## Mo deposition on an Mo(111) substrate by thermal ALD with sequential exposures to MoCl5 and then O2, doses: 10 Pa for 2 s then 100 Pa for 10 s, with 5 s purges
a mean-field microkinetic model on r²SCAN+rVV10//rev-vdW-DF2 (worse than guessing on published processes) results
remark: this model missed its lab check; saturation is unsure, as dense layers rebuild the surface; no growth of Mo, with solid MoO2 favoured; that may be false, as this functional puts deposition too far uphill
net Mo deposition per ALD cycle at 100 °C: 0.00 atoms/nm²
net Mo deposition per ALD cycle at 200 °C: 0.00 atoms/nm²
net Mo deposition per ALD cycle at 300 °C: 0.00 atoms/nm²
net Mo deposition per ALD cycle at 400 °C: 0.00 atoms/nm²